| crystal | space group | case | functional | result |
|---|---|---|---|---|
| Ba4Mn4(P2NO6)(P2O7)3 | P1 | - | r2SCAN+U | theoretical density 4.16 g/cm^3 |
| KPb12MoS14 | No. 148 | (2-1-13)-oriented surface | r2SCAN+rVV10 | surface energy σ 0.44 J/m2 |